DFT results

* rubidium cadmium bromide (RbCdBr3) in Pm-3m, no. 221, start: HSE06: G₀W₀@HSE06 smallest direct quasiparticle gap from G0W0 on top of HSE06 3.98 eV, minimum direct gap minus fundamental gap (G0W0 on HSE06) 0.78 eV
* Ag2Co2SnSe5 in C2, no. 5: r²SCAN volume 24.7 Å3/atom
* Ba2Sn in Pnma, no. 62: r2SCAN+rVV10 ρ_calc 5.04 g/cm³, formation energy with respect to competing phases -65 meV per atom, cohesive energy per atom 3.43 eV per atom
* SrNiF6 in R-3m: r²SCAN ρ_calc 4.48 g/cm³, formation energy with respect to competing phases -137 meV per atom, cohesive energy per atom 4.21 eV per atom
* FeRh4 in I4/m, no. 87: r²SCAN volume 13.5 Å3/atom
* KB2H7 in P212121, no. 19: an optimally tuned hybrid (PBE-based) calculated direct–fundamental bandgap difference (optimally tuned hybrid functional) 0.05 eV, tuned percentage of short-range HF exchange 51.4 %, spread of the Wannier function used for tuning 1.81 Å²
* black arsenic: r2SCAN+rVV10 ρ_calc 5.28 g/cm³, formation energy with respect to competing phases -2 meV per atom, cohesive energy per atom 3.06 eV per atom, D(E_F) 0.01 per eV per atom; vs observed: density 5.577 g/cm³ (arsenolamprite, X-ray density); As (R-3m): cohesive energy 290 kJ/mol (enthalpy of atomization)
* CsLaAuSb in R3m: r2SCAN+rVV10 formation energy from the elements -0.70 eV per atom
* PdSeO3 in C2/m: HSE06+D3 magnetic moment 0.00 μ_B/atom
* VMnSb in P4/nmm, no. 129: r²SCAN ρ_calc 6.92 g/cm³, formation energy with respect to competing phases -17 meV per atom, cohesive energy per atom 3.75 eV per atom, D(E_F) 0.28 per eV per atom
* MnIr2Zn in Fm-3m, no. 225: r²SCAN ρ_calc 15.43 g/cm³, cohesive energy per atom 5.08 eV per atom, D(E_F) 0.529 per eV per atom
* Cs2NaFe2S4 in C2, no. 5: r²SCAN ρ_calc 3.47 g/cm³, formation energy with respect to competing phases -11 meV per atom, cohesive energy per atom 3.74 eV per atom
* Sr2MnMoO6 in I4/mmm: r²SCAN ρ_calc 5.72 g/cm³, formation energy with respect to competing phases 17 meV per atom, cohesive energy per atom 5.61 eV per atom, D(E_F) 0.22 per eV per atom; vs observed: Sr2MnMoO6 ((NH4)3FeF6 type, Fm-3m): density 5.516 g/cm³ (X-ray density)
* RbScSiO4 in I-4, no. 82, compare: mixture: LDA calculated Kohn–Sham gap in the local-density approximation (LDA) 4.27 eV
* LiAgF4 in I4/mcm, no. 140: r²SCAN ρ_calc 4.51 g/cm³, formation energy with respect to competing phases 32 meV per atom, cohesive energy per atom 3.18 eV per atom
* MnNi7H2 in Fm-3m, no. 225: r²SCAN volume 9.2 Å3/atom
* SrCuN in P-6m2: r²SCAN ρ_calc 6.04 g/cm³, cohesive energy per atom 3.64 eV per atom, D(E_F) 0.036 per eV per atom
* GdPt3Hg6 in P-6m2, no. 187: a learned potential, which relaxed it where DFT didn't equilibrium volume predicted by a machine-learned interatomic potential 20.62 Å3/atom, MLIP formation energy of the MLIP-relaxed structure -0.289 eV per atom, MLIP E_hull (MLIP-relaxed structure) 121 meV per atom
* TlHgF3 in Pm-3m, no. 221: r²SCAN electronic dielectric permittivity ε_el (r2SCAN meta-GGA) 3.45
* Hg3Se2S in C2: HSE06+D3 calculated band gap E_g 1.43 eV
* CsCoO3 in P63/mmc, no. 194: r2SCAN+U volume 16.7 Å3/atom
* Mn3Co2Si3 in P63/mcm, no. 193: r2SCAN+rVV10 largest atomic magnetic moment 3.15 μ_B, magnetization 1.27 T, absolute DOS spin polarization at E_F 13 %, E(lowest non-FM order) − E(FM) 47 meV per magnetic atom
* Tl3Cu8S8 in I4/mmm, no. 139: r2SCAN+rVV10 ρ_calc 6.55 g/cm³, formation energy with respect to competing phases 37 meV per atom, cohesive energy per atom 3.71 eV per atom, D(E_F) 0.56 per eV per atom
* Li2CoO3 in C2/m: r²SCAN volume 7.9 Å3/atom
* Sc3Co in Cmcm, no. 63: LDA volume 18.6 Å3/atom
* Sc3Hf6Co2Ni6 in P-31m: r²SCAN formation energy from the elements -0.35 eV per atom
* triclinic CaGe2O5: r²SCAN ρ_calc 4.85 g/cm³, formation energy with respect to competing phases -11 meV per atom, cohesive energy per atom 5.29 eV per atom; vs observed: CaGe2O5 (phase not stated): density 4.86 g/cm³
* Fe2VO5 in C2/c, no. 15: a study of an altermagnet's splitting in HSE06 (with r2SCAN+U's k-mesh correction) (remark: from a coarse k-mesh) HSE06-calculated average altermagnetic (AM) splitting of opposite-spin bands 0.242 eV
* sodium orthoniobate (Na3NbO4) in Pmn21, no. 31: r²SCAN bulk modulus B 45 GPa
* Ta2V3Ge in P63/mmc: r²SCAN bulk modulus B 198 GPa
* Ce3O3Br2 in P4/nmm: r2SCAN+rVV10 largest atomic magnetic moment 1.08 μ_B, magnetization 0.28 T, E(lowest non-FM order) − E(FM) 0.0 meV per magnetic atom
* molybdenum(II) chloride (MoCl2) in C2/m, no. 12: r2SCAN+D4 ρ_calc 4.06 g/cm³; vs observed: MoCl2 (Cmce): density 3.718 g/cm³